## Mn3Co (P-4m2)
MACE-MPA-0 (machine-learned potential) results
K_0: 134 GPa

## GaPd2Sc (Cmcm)
MACE-MPA-0 (machine-learned potential) results
K_0: 104 GPa

## Ag3Pt (Pm-3m)
r2SCAN results
K_0: 136 GPa

## ZnIn5 (Pmma)
MACE-MPA-0 (machine-learned potential) results
K_0: 33 GPa

## Mn8Ge (I4/mmm)
PBEsol results
K_0: 272 GPa

## Pt4TaSr2Si3 (P-4m2)
r2SCAN results
K_0: 136 GPa

## Al2MgSiO6 (R-3)
PBEsol results
K_0: 199 GPa

## FeS (P6_3/mmc)
r2SCAN results
K_0: 170 GPa
experiment: FeS (troilite, P-62c): bulk modulus 82 GPa (single crystal, diamond-anvil XRD)

## Cd2SnS3 (C2/c)
MACE-MPA-0 (machine-learned potential) results
K_0: 63 GPa

## Al4B2As5Sb (P3m1), same cell size and shape as Ga4B2As5Sb
SevenNet-0 (machine-learned potential) results
K_0: 70 GPa

## Au2Mg2Eu (I4/mmm)
MACE-MPA-0 (machine-learned potential) results
K_0: 51 GPa

## Na2SnI4 (Cmmm)
LDA results
K_0: 16 GPa